Simulation summary

We ran DFT (LDA) on MoGe [P213] and found that its density of states within about 0.2 eV of the Fermi level is 0.723 states/eV per atom.
We ran r2SCAN+SOC on AlLaCa2N [P4/mmm] and found that its density of states within about 0.2 eV of the Fermi level is 0.933 states/eV per atom.
We ran DFT (r2SCAN) on AuLaSi [I-4m2] and found that its density of states within about 0.2 eV of the Fermi level is 0.581 states/eV per atom, its Drude plasma energy (mean over directions) is 2.703 eV, its Drude plasma energy (in the basal plane) is 3.042 eV, its Drude plasma energy (along c) is 1.846 eV, its resistivity times mean free path, ρλ (mean over directions) is 25.32 10⁻¹⁶ Ω m² and its resistivity times mean free path, ρλ (in the basal plane) is 20.29 10⁻¹⁶ Ω m².
We ran SG4 on Sr2Ir3Ag [R-3m] and found that its density of states within about 0.2 eV of the Fermi level is 1.027 states/eV per atom.
When EuGe2-type barium disilicide is calculated with LDA+SOC, the density of states within about 0.2 eV of the Fermi level is 0.331 states/eV per atom and the mean Fermi velocity is 5.782 10⁵ m/s.
We ran LAK on TlAuBa2O4 [P4/mmm] (at the lattice parameters of Ba2AuInO4) and found that its density of states within about 0.2 eV of the Fermi level is 0.022 states/eV per atom.
When MgHf4InC2 [P-6m2] is calculated with SCAN+rVV10, the density of states within about 0.2 eV of the Fermi level is 0.439 states/eV per atom.
We ran vdW-DF-C09 on ordered SrZn2In0.5Ga0.5Ge [Amm2] and found that its density of states within about 0.2 eV of the Fermi level is 0.225 states/eV per atom.